With DFT-PBEsol, we obtain for the band of the bend of OH bonded to two Al and Zn (mixed with the bend of OH bonded to two Al; the highest in wavenumber of 3 such; one mode per cell) at the reacting site after the step O-SiMe3* + ZnEt2 → O-ZnEt* + SiMe3Et (earlier: SiMe3(NMe2) binds at O-H and loses NMe2 as HNMe2) on hydroxyl-terminated α-Al2O3(0001) (15.3 μ-OH/nm²) (1.4 nm² supercell) (remark: not checked against measurements; another conformer than in r2SCAN+rVV10; the product may have lower forms) an infrared intensity I⊥ (per cell, field perpendicular to the surface plane) of 0.6 km/mol.
With RPBE, we obtain for a single In adatom on Nb(110) (remark: the same calculation in r2SCAN+rVV10 missed its lab check on metal adatoms) an adsorption energy relative to the free atom (negative = bound) of -2.313 eV.
With LAK ΔSCF on r2SCAN geometries, we obtain for a Ga atom (neighbours O at 1.83, 1.84 and 1.87 Å; H at 1.59 Å; nearest metal Ga at 2.90 Å; 1.59 Å from the defect) at an O vacancy holding one H (charge +1; as H on metal; the missing O was bonded to 2 Ga and 1 Zn; nearest metals Ga at 1.7 Å, Zn at 2.0 Å, Ga at 2.5 Å, Zn at 2.9 Å and Ga at 3.1 Å) in a-GaZnO (Ga:Zn = 2:1) (remark: not checked against measurements; a learned potential made the glass; includes a lasting rearrangement of the glass; without the cell's charged background, about 0.2 eV higher per unit of positive charge) a Ga 2p core-level binding energy shift relative to the Ga average in the defect-free film of -0.15 eV.
Calculations on gaseous Rh(C2H4) (name: (ethylene)rhodium) with binary-encounter-Bethe (BEB) theory on G0W0 levels//ωB97X-D3(BJ) (remark: not checked against measurements) yield an electron-impact ionisation rate coefficient for Maxwellian electrons at kT = 2 eV of 1.5e-15 m³/s, an electron-impact ionisation rate coefficient for Maxwellian electrons at kT = 3 eV of 7.9e-15 m³/s, an electron-impact ionisation rate coefficient for Maxwellian electrons at kT = 5 eV of 3.5e-14 m³/s and an electron-impact ionisation rate coefficient for Maxwellian electrons at kT = 10 eV of 1.3e-13 m³/s.
With LC-ωPBE-D3(BJ)/SMD//B3LYP-D4 with no outer waters, we obtain for the aqueous conversion of [Zr(C6H5O)(OH)(H2O)6]²⁺ (dodecahedral, singlet, ligand bound by 1 phenolic O) to [Zr(C6H5O)(OH)(H2O)5]²⁺ (pentagonal bipyramidal, singlet, ligand bound by 1 phenolic O) (balanced by liquid water; ligand, in any protonation state: phenolate) (remark: not checked against measurements) a standard Gibbs energy change at 25 °C of 6.6 kJ/mol.
Calculations on an oxygen divacancy in monoclinic Ga2O3 (charge +1, spin 1/2, on the O site with 3 Ga at a mean 1.91 Å and the O site with 3 Ga at a mean 1.87 Å, about C1 symmetry, nucleus: Ga with 5 O at 1.90 to 2.03 Å, 3.57 Å from the atom with the most spin) with PBEsol on HSE06 geometries (remark: this charge is never the stable one) yield a nuclear quadrupole coupling constant (NQCC) of gallium-69 of 28.8 MHz and a Voronoi spin population of the atom of 0.090 electrons.
With CCSD(T)//ωB97X-D3(BJ), we obtain for the gas-phase oxidative addition RhH(CO)3 + PH3 → RhH2(PH2)(CO)3 (remark: the same calculation in ωB97M-V missed its lab check on transition metals' reaction enthalpies) an enthalpy change of the reaction at 298 K of -23.6 kJ/mol.
With G0W0@ωB97X-D3(BJ)//ωB97X-D3(BJ), we obtain for gaseous ScCp2Br (name: bromobis(cyclopentadienyl)scandium) (remark: not checked against measurements) a binding energy of occupied level 13, counted from the highest, with levels of like energy grouped of 22.5 eV, a binding energy of occupied level 14, counted from the highest, with levels of like energy grouped of 22.5 eV, a binding energy of occupied level 15, counted from the highest, with levels of like energy grouped of 22.7 eV, a binding energy of occupied level 16, counted from the highest, with levels of like energy grouped of 27.1 eV and a binding energy of occupied level 17, counted from the highest, with levels of like energy grouped of 38.2 eV.
Calculations on chd adsorbed on Ru(0001) precovered with 2.9 PF3 per nm² (1.02 nm² cell, chd: 1,3-cyclohexadiene) with rev-vdW-DF2 yield a total net Bader charge summed over the adsorbate atoms of -0.15 e, a ΔΦ_ads of -0.72 eV and a highest harmonic vibrational frequency of the adsorbate of 3096 1/cm.
Calculations on Mg on Si's site next to P on Si's site in 4H-SiC [P63mc] (4H polytype, charge 0, spin 1/2, on the quasi-cubic site of Si and the quasi-cubic site of Si, about C1 symmetry, nucleus: Si with 4 C at 1.85 to 1.89 Å, 1.85 Å from the atom with the most spin) with PBEsol on HSE06 geometries yield a Voronoi spin population of the atom of 0.005 electrons.
Calculations on the reaction CoCp(CO)2* → CoCp(CO)* + CO* on Co/Si-terminated CoSi(100) precovered with 5.1 I per nm² (1.56 nm² surface supercell) with harmonic transition-state theory on optB88-vdW//rev-vdW-DF2 (remark: the same calculation in rev-vdW-DF2 missed its lab check on clean surfaces' barriers; may be too fast, as any rise to the separated fragments isn't counted) yield a log10 of the forward rate constant in s⁻¹ at 200 °C of 6.0, a log10 of the forward rate constant in s⁻¹ at 300 °C of 7.2, a log10 of the forward rate constant in s⁻¹ at 400 °C of 8.0 and a decadic logarithm of the reactive sticking coefficient at 300 °C in the absence of blocking by the layer of -7.4.
Calculations on a Ga atom (bonded to 4 O; 2.71 Å from the defect) at interstitial H (charge -1; as a hydroxyl; nearest metals Zn at 2.5 Å, Ga at 2.5 Å, Zn at 2.6 Å, Ga at 2.7 Å and Zn at 2.8 Å) in a-GaZnO (Ga:Zn = 1:2) with DFT-r2SCAN (remark: not checked against measurements; a learned potential made the glass; it may ionize in a larger cell; metals trap two of the electrons, and in HSE06 such forms are almost never as stable as charge +1; without the cell's charged background, about 0.2 eV higher per unit of positive charge; with the core hole its sign may differ) yield an initial-state ΔBE(Ga 1s) vs. the Ga mean in the defect-free film of -0.07 eV and a defect-induced initial-state shift in the Ga 1s binding energy of the same atom of -0.23 eV.
Calculations on an O atom (neighbours Zn at 1.93 Å (which has 4 O), Ga at 2.01 Å (5 O), Ga at 2.09 Å (5 O), In at 2.16 Å (5 O); 2.53 Å from the defect) at an O vacancy holding one H (charge +1; as H on metal; the missing O was bonded to 2 In, 1 Ga and 1 Zn; nearest metals Ga at 2.1 Å, In at 2.2 Å, Zn at 2.3 Å, In at 2.9 Å and Ga at 3.5 Å) in amorphous In-Ga-Zn oxide (In:Ga:Zn = 2:3:1) with DFT-r2SCAN (remark: such values missed their lab check; a learned potential made the glass) yield a nuclear quadrupole coupling constant C_Q of ¹⁷O of 2.07 MHz and an EFG asymmetry parameter η of 0.63.
With DD-RSH-CAM, we obtain for substitutional K on the Mg site in B1 MgO a nearest-neighbour K–O distance, charge state +1 of 2.22 Å and a displacement of K from the lattice site in charge state +1 of 0.03 Å.
Calculations on an N atom (in a molecule with no bond to the surface; bonded to 2 H and N; accepting an H bond from O) of intact adsorbed tBuNHNH2 on SiO2(101) (α-cristobalite, single SiOH: 4.9 nm⁻²) (adsorbate coverage of 0.61 per nm²) with r2SCAN ΔSCF on r2SCAN+rVV10 geometries (remark: not checked against measurements) yield a core-level N 1s binding-energy shift (relative to N bonded to 2 H and N in gaseous tBuNHNH2) of 0.75 eV, an initial-state part of the N 1s shift (relative to N bonded to 2 H and N in gaseous tBuNHNH2) of 1.71 eV and a final-state (screening) part of the N 1s shift (relative to N bonded to 2 H and N in gaseous tBuNHNH2) of -0.96 eV.
With r2SCAN+rVV10, we obtain for m-phase ZrO2 (P21/c), uncompensated V_O site fraction 3.12% (Zr32O62 cell, energetically most favorable orientation of this phase when held to the polar phase's (111) plane at 0% equibiaxial strain) (remark: not checked against measurements; the monoclinic phase is strongly distorted) an energy relative to the polar orthorhombic Pca2_1 film of 48.3 meV per formula unit.
With transition-state theory with Eckart tunneling on PW6B95-D3(BJ)//ωB97X-D3(BJ), we obtain for the gas-phase ligand-exchange reaction InCl3 + SiH(CH3)3 → InHCl2 + SiCl(CH3)3 (remark: not checked against measurements) a log10 k at 100 °C (high-pressure limit, k in cm³ molecule⁻¹ s⁻¹) of -21.4, a log10 k at 200 °C (high-pressure limit, k in cm³ molecule⁻¹ s⁻¹) of -19.9, a log10 k at 300 °C (high-pressure limit, k in cm³ molecule⁻¹ s⁻¹) of -19.0 and a log10 k at 400 °C (high-pressure limit, k in cm³ molecule⁻¹ s⁻¹) of -18.3.
Calculations on an added Cl atom (bonded to 2 Al at 2.36 to 2.42 Å with an angle of 109°; 0.3 Å into the amorphous Al2O3 from the interface) at an O vacancy with added 2 Cl (charge 0; 0.4 Å into the amorphous InGaZnO4 from the interface) in a stack of amorphous Al2O3 on an amorphous InGaZnO4 substrate with PBEsol ΔSCF on HSE06 geometries (remark: atoms' shifts narrowly missed their lab check; one small model of the interface; includes a wider rearrangement of the stack) yield a core-level Cl 2p3/2 binding energy (on a scale that puts the mean O 1s line of the amorphous Al2O3 at 531 eV, calibrated to one measured line of each element) of 198.78 eV.
Calculations on (Zn, Hf)-codoped Al0.67Sc0.33N in the rocksalt structure (4.17% and 4.17% of cation sites, respectively) (zero stress, one Al28Sc16Hf2Zn2N48 special quasirandom structure (SQS)) with HSE06 on r2SCAN+rVV10 geometries (remark: the same calculation in r2SCAN+rVV10 missed its lab check) yield an energy above the wurtzite phase of 102.9 meV per formula unit.
Calculations on an O atom (bonded to 2 Si at 1.62 to 1.65 Å with an angle of 137°; 3.8 Å from the defect's centre; 0.5 Å into the amorphous SiO2 from the interface) at a Si dangling bond (backed by three Si, a centre of the Pb family) (charge +1; 1.5 Å into the Si from the interface) in a stack of Si(111)–SiO2 interface with HSE06 ΔSCF (remark: atoms' shifts narrowly missed their lab check; one small model of the interface) yield an O 1s binding energy shift with respect to the same atom without the defect of 0.36 eV.
Calculations on γ-InSe:As (R3m) with 2% of Se replaced by As (3.4 × 10^20 cm^-3) (bulk layered material, dopants in the neutral charge state, periodically repeated, on the site beside 3 In below the midplane of its layer (along z), pristine-host r2SCAN+rVV10 cell, 3m point symmetry, without SOC) with TASK on r2SCAN+rVV10 geometries (remark: the same calculation in HSE06 missed its lab check; another form is close in energy, and other methods may prefer it) yield a calculated band gap change of the undoped host at the same hole concentration in a jellium background of 0.011 eV, an optical gap widening in a charged cell of the undoped host with as many holes and a uniform negative background of 0.478 eV, a hole effective mass from the plasma frequency (undoped host in jellium, same p) of 0.528 m_0 and an unscreened plasma frequency ħω_p (undoped host, same hole density, compensating jellium) of 0.942 eV.
Calculations on the reaction Ni(iPr-dad)2* → Ni(CH3CH(CH3)NCHCHNC(CH3)CH3)(iPr-dad)* + H* on Ni/Si-terminated NiSi(010) (axes b < a < c) (iPr-dad: 1,4-diisopropyl-1,4-diazabutadiene) with optB88-vdW//rev-vdW-DF2 (remark: the same calculation in rev-vdW-DF2 missed its lab check) yield an activation energy from the adsorbed reactant of 1.10 eV and an ETS − E(gas-phase reactant) of -2.30 eV.
Calculations on interfacial Ag in the Ir(111)/SiO2(0001) coincidence interface (crystalline SiO2, α-quartz structure, O-terminated) (lowest-energy site, one solute atom per 0.83 nm², 13:4 surface unit cell match, twist angle 13.9°, SiO2 strain -0.4% and -0.4%) with DFT-r2SCAN (remark: an idealized interface, with no sites tried inside the SiO2; the partner has distorted) yield a r_min(Ag–Ir) measured from the solute of 2.76 Å, a r_min(Ag–O) measured from the solute of 2.80 Å, a r_min(Ag–Si) measured from the solute of 3.20 Å, a Bader charge on the Ag solute atom of 0.33 e and a Voronoi polyhedral volume of the Ag solute atom of 17.2 Å3.
Calculations on an F atom (bonded to Ga of the surface) of reacted XeF2 (split into Xe (with no bond to the surface), F (on Ga) and F (on As)) on clean In0.5Ga0.5As(110) slab (adsorbate coverage of 0.69 per nm²) with r2SCAN+rVV10 (remark: the alloy is an ordered stand-in; other products may be lower) yield a d(F–Ga_surf) of 1.78 Å and a z coordinate relative to the highest non-hydrogen atom of the slab without adsorbate of 1.0 Å.